Computed values

tetragonal scheelite BiVO4 [I4_1/a], (001) surface plane, thickness t = 11.8 Å
functional: PBE
surface energy per unit area: 0.27 J/m2

CaGe2 (calcium germanide) [P6_3mc], (11-20) surface plane, thickness t = 6.0 Å
functional: PBE
remark: doubtful: it includes the strain energy of another functional's geometry
surface energy per unit area: 0.75 J/m2